compound; case; theory; remark; length of the new Mo-S bond in the product [Å]
zinc-blende ZnS(110), with one H2S for each top Zn, a third of them split into SH and H; reaction S-H* + MoO2Cl2 → S-MoO2Cl* + HCl (first ligand exchange), 1.22 nm² cell; r2SCAN+rVV10; the reference surface relaxed to a lower form; 2.24